TeO₂ in the amorphous state, reaction Te-O + H2O → Te-OH + H-O of one molecule with one Te-O bond, at one 1.86 Å bond picked as typical, with the attacked Te bonded to 4 O, and the leaving O to 2 Te at an angle of 156° to the bond | r2SCAN+rVV10 (remark: a learned potential made the glass) | zero-point shift in the energy of the molecular precursor state at the bond (free gas and empty glass as reference) 0.11 eV | ZPE-corrected minus uncorrected reaction energy (both measured from the free gas and the empty glass) 0.12 eV
Nb₂O₅ in the amorphous state, reaction Nb-O + NH3 → Nb-NH2 + H-O of one molecule with one Nb-O bond, at one 1.86 Å bond picked for a low product, with the attacked Nb bonded to 5 O, and the leaving O to 2 Nb at an angle of 110° to the bond | r2SCAN+rVV10 (remark: a learned potential made the glass; other bonds change too; counted from a lower form of the glass) | zero-point shift in the energy of the molecular precursor state at the bond (free gas and empty glass as reference) 0.14 eV